Calculated properties

Task: estimate the r2SCAN result for an O atom (of a hydroxyl; neighbours In at 2.15 Å (which has 5 O), In at 2.18 Å (6 O), In at 2.43 Å (7 O); H at 0.978 Å; 0.98 Å from the defect) at interstitial H (charge +1; as a hydroxyl; nearest metals In at 2.6 Å, In at 2.7 Å, In at 2.8 Å, Ga at 2.8 Å and Zn at 2.9 Å) in amorphous InGaZnO4 quenched at 270 K/ps (remark: not checked against measurements; a learned potential made the glass; includes a lasting rearrangement of the glass; without the cell's charged background, about 0.2 eV higher per unit of positive charge; with the core hole its sign may differ).
Answer: O 1s XPS binding energy shift (initial-state approximation) referenced to the mean of all O sites in the defect-free film 0.75 eV and ΔE_B(O 1s, initial state) with respect to the same site in the defect-free cell 1.03 eV